| Crystal | Case | Functional | Remark | Stable charge with the Fermi level at the VBM of 4H-SiC [e] | Stable charge with the Fermi level at the CBM of 4H-SiC [e] |
|---|---|---|---|---|---|
| H interstitial near SiO2 on polar-face 4H-SiC | 4.6 Å into the 4H-SiC from interface 1, the Si face, (0001), of 4H-SiC against SiO2, bonded to 1 C + 1 Si at charge +1, bonded to 3 Si at charge -1 | TASK | one site in one model; shallow levels aren't counted; its depth differs with its charge | 1 | -1 |